1. melt-quenched amorphous InGaZnO4 (quench rate 270 K/ps), Ga atom (bonded to 4 O; 3.21 Å from the defect) at an O vacancy holding one H (charge -1; as H on metal; the missing O was bonded to 2 In and 1 Ga; nearest metals Zn at 1.5 Å, In at 1.9 Å, Zn at 2.1 Å, Zn at 2.6 Å and Ga at 3.0 Å): r2SCAN meta-GGA (remark: such values missed their lab check; a learned potential made the glass; metals trap two of the electrons, and in HSE06 such forms are almost never as stable as charge +1; includes a lasting rearrangement of the glass) quadrupole coupling C_Q of ⁷¹Ga 20.4 MHz, field-gradient asymmetry η 0.73